compound & symmetry & case & method & result \\
\hline
monoclinic Li2Co2GeO5 & No. 9 & - & r2SCAN+U & ΔE_f -1.8 eV per atom \\
rhombohedral LiMn3Te4 & No. 166 & - & r²SCAN & magnetic moment per atom 0.5 μB per atom \\
Na4CaO3 & P-1 & - & HSE06 & calculated band gap 3.6 eV \\
orthorhombic Sr3PtN2 & No. 62 & - & r²SCAN & mass density 5.88 g cm⁻³; decomposition energy (negative if stable) 88 meV/atom; cohesive energy E_c 4.11 eV per atom; DOS at the Fermi level 0.17 per eV per atom \\
triclinic Li4Fe5MoO10 & No. 2 & transition: Curie & r2SCAN+U fit to orders & mean-field T_C from exchange constants fitted to the energies of magnetic configurations 307 K; Curie-Weiss temperature from energy mapping -6 K \\
monoclinic Cu2Zn2Al4Te9 & No. 5 & - & HSE06 & calculated band gap 2.1 eV \\
orthorhombic LaYAl2O6 & No. 26 & - & GGA-PBE & V/N 11 Å3/atom \\
cubic SrLaCu4 & No. 216 & - & GGA-PBEsol & calculated band gap 0.0 eV \\